α-quartz silicon(IV) oxide in P3221, vacancy on the O sublattice complexed with a Zr atom occupying a Si lattice site, net spin moment: 0 μB for charge 0, 1 μB for charge -1 by DD-r2SCAN (remark: such barriers missed their lab check, and real ones can be far lower) -> nonradiative electron capture barrier in the Marcus approximation, charge state 0 before capture 0.23 eV
A-type lanthanum sesquioxide, Fe atom occupying a La lattice site, N↑ − N↓ equivalent to 6 μB at q = +3 and 7 μB at q = +2, higher-lying local minimum at q = +3 by HSE (remark: the same atoms are lower as another defect; may be a broken-symmetry spin state; the host also self-traps holes; from an extrapolated curve; such barriers missed their lab check, and real ones can be far lower) -> Marcus barrier for valence-band hole capture by the +2 charge state 0.08 eV
monoclinic gallium sesquioxide, vacancy on the O sublattice complexed with a C atom occupying an O lattice site, O sites with 4 Ga ligands, mean bond length 2.01 Å, and 3 Ga ligands, mean bond length 1.87 Å, net spin moment 0 μB when the charge is +2 and 1 μB when it is +1, metastable geometry at charge +1 by r²SCAN (remark: one charge is never the lowest (negative U); one vibration describes it poorly; the host also self-traps holes; from an extrapolated curve; such barriers missed their lab check, and real ones can be far lower) -> Marcus barrier for valence-band hole capture by the +1 charge state 0.04 eV
monoclinic HfO2 in P21/c, C on O's site next to Si on Hf's site, on the O site with 4 Hf neighbours at a mean 2.20 Å, net spin 1 μB at charge -1 and 0 μB at charge -2 by HSE (remark: one charge is never the lowest (negative U); the host also self-traps holes; such barriers missed their lab check, and real ones can be far lower) -> Marcus barrier for valence-band hole capture by the -2 charge state 1.22 eV
4H-carborundum in P63mc, Mg atom occupying a Si lattice site complexed with a Mg atom occupying a Si lattice site, on two quasi-cubic Si lattice sites, total spin moment 2 μB in the -2 charge state and 1 μB in the -3 charge state by HSE (remark: the spin is unsure; the pair isn't bound at some charges; such barriers missed their lab check, and real ones can be far lower) -> nonradiative electron capture barrier in the Marcus approximation, charge state -2 before capture 1.63 eV, Marcus barrier for valence-band hole capture by the -3 charge state 1.03 eV
elemental silicon, C interstitial complexed with N on a lattice site, net spin moment: 0 μB for charge +1, 1 μB for charge 0 by HISS (remark: other motions may carry the capture; the carrier changes its orbital on the way; such barriers missed their lab check, and real ones can be far lower) -> nonradiative electron capture barrier in the Marcus approximation, charge state +1 before capture 0.32 eV
quartz-type germanium(IV) oxide, B atom occupying a Ge lattice site, N↑ − N↓ equivalent to 2 μB at q = +1 and 1 μB at q = 0, higher-lying local minimum at q = 0 by HISS (remark: the same atoms are lower as another defect; the carrier changes its orbital on the way; a real capture probably passes through an excited state; such barriers missed their lab check, and real ones can be far lower) -> Marcus barrier for valence-band hole capture by the 0 charge state 0.05 eV
gallium monoarsenide, F atom occupying an As lattice site, net spin moment: 1 μB for charge +1, 0 μB for charge 0 by DD-r2SCAN (remark: one charge is never the lowest (negative U); it has rearranged away from the named sites; one vibration describes it poorly; from an extrapolated curve; such barriers missed their lab check, and real ones can be far lower) -> nonradiative electron capture barrier in the Marcus approximation, charge state +1 before capture 0.02 eV, Marcus barrier for valence-band hole capture by the 0 charge state 0.06 eV
ordered Hf0.5Zr0.5O2 in Pc, N interstitial, N↑ − N↓ equivalent to 0 μB at q = +3 and 1 μB at q = +2, higher-lying local minimum at q = +2 by HISS (remark: the carrier changes its orbital on the way; one vibration describes it poorly; such barriers missed their lab check, and real ones can be far lower) -> nonradiative electron capture barrier in the Marcus approximation, charge state +3 before capture 0.11 eV
zincblende Si0.5Ge0.5 in F-43m, Au atom occupying a Si lattice site, ordered compound, not a random alloy, M_tot(q = 0) = 1 μB, M_tot(q = -1) = 0 μB by DD-r2SCAN (remark: the spin is unsure; such barriers missed their lab check, and real ones can be far lower) -> nonradiative electron capture barrier in the Marcus approximation, charge state 0 before capture 0.71 eV, Marcus barrier for valence-band hole capture by the -1 charge state 0.37 eV
gallium mononitride, native N interstitial complexed with a Fe atom occupying a Ga lattice site, net spin moment: 4 μB for charge +2, 3 μB for charge +1 by DD-r2SCAN (remark: may be a broken-symmetry spin state; such barriers missed their lab check, and real ones can be far lower) -> nonradiative electron capture barrier in the Marcus approximation, charge state +2 before capture 1.28 eV, classical hole capture barrier at charge +1 from the configuration coordinate diagram 0.07 eV, Marcus barrier for valence-band hole capture by the +1 charge state 0.09 eV
beta-trisilicon tetranitride in P63/m, vacancy on the N sublattice complexed with a C atom occupying a N lattice site, N sites with 3 Si ligands, mean bond length 1.73 Å, and 3 Si ligands, mean bond length 1.74 Å, net spin moment 0 μB when the charge is +2 and 1 μB when it is +1, metastable geometry at charge +1 by r²SCAN (remark: one charge is never the lowest (negative U); such barriers missed their lab check, and real ones can be far lower) -> nonradiative electron capture barrier in the Marcus approximation, charge state +2 before capture 0.94 eV, classical hole capture barrier at charge +1 from the configuration coordinate diagram 0.15 eV, Marcus barrier for valence-band hole capture by the +1 charge state 0.15 eV
cubic Sc2O3 in Ia-3, vacancy of Sc, on the Sc site with 6 O neighbours at a mean 2.12 Å, net spin 0 μB at charge -1 and 1 μB at charge -2, in a metastable form at charge -2 by DD-r2SCAN (remark: one charge is never the lowest (negative U); a lower electronic state was found; the carrier changes its orbital on the way; one vibration describes it poorly; such barriers missed their lab check, and real ones can be far lower) -> nonradiative electron capture barrier in the Marcus approximation, charge state -1 before capture 0.06 eV, classical hole capture barrier at charge -2 from the configuration coordinate diagram 0.23 eV, Marcus barrier for valence-band hole capture by the -2 charge state 0.12 eV
indium gallium zinc oxide in P2/m, F interstitial complexed with a Si atom occupying a Ga lattice site, ordered cation arrangement, net magnetization 2 μB (q = +2), 1 μB (q = +1) by DD-r2SCAN (remark: the same atoms are lower as another defect; the pair isn't bound at some charges; such barriers missed their lab check, and real ones can be far lower) -> nonradiative electron capture barrier in the Marcus approximation, charge state +2 before capture 0.79 eV, classical hole capture barrier at charge +1 from the configuration coordinate diagram 0.04 eV, Marcus barrier for valence-band hole capture by the +1 charge state 0.05 eV
anatase TiO2 in I41/amd, vacancy of Ti, net spin 1 μB at charge -1 and 0 μB at charge -2, in a metastable form at charge -1 by HSE (remark: one charge is never the lowest (negative U); the carrier changes its orbital on the way; the host also self-traps holes; such barriers missed their lab check, and real ones can be far lower) -> Marcus barrier for valence-band hole capture by the -2 charge state 0.00 eV
zinc-blende GaP in F-43m, Ir on Ga's site, net spin 1 μB at charge +1 and 0 μB at charge 0 by HSE (remark: the spin is unsure; other motions may carry the capture; such barriers missed their lab check, and real ones can be far lower) -> nonradiative electron capture barrier in the Marcus approximation, charge state +1 before capture 1.89 eV
cadmium(II) telluride, Ge atom occupying a Cd lattice site, net spin moment: 0 μB for charge +2, 1 μB for charge +1 by HISS (remark: such barriers missed their lab check, and real ones can be far lower) -> nonradiative electron capture barrier in the Marcus approximation, charge state +2 before capture 0.30 eV, classical hole capture barrier at charge +1 from the configuration coordinate diagram 0.06 eV, Marcus barrier for valence-band hole capture by the +1 charge state 0.04 eV
cubic diamond (carbon), Sc on a lattice site, net spin moment: 1 μB for charge 0, 0 μB for charge -1 by r²SCAN (remark: the carrier changes its orbital on the way; such barriers missed their lab check, and real ones can be far lower) -> Marcus barrier for valence-band hole capture by the -1 charge state 0.88 eV
antiferrodistortive strontium titanium trioxide, Mg atom occupying a Ti lattice site, net spin moment: 1 μB for charge -1, 0 μB for charge -2 by DD-r2SCAN (remark: one charge is never the lowest (negative U); depends on the cell's size; may include a distortion of the host itself; from an extrapolated curve; such barriers missed their lab check, and real ones can be far lower) -> nonradiative electron capture barrier in the Marcus approximation, charge state -1 before capture 0.86 eV, classical hole capture barrier at charge -2 from the configuration coordinate diagram 0.09 eV, Marcus barrier for valence-band hole capture by the -2 charge state 0.10 eV